Calculated properties

Calculations on a dilute Ca solute in β1-Cu3Al with DFT (r2SCAN) yield a ΔH_sol(Ca on Al site) of 1.44 eV, a solution energy of Ca on the Al site at saturation of 2.12 eV and a volume change per Ca atom substituting for Al of 12.6 Å^3.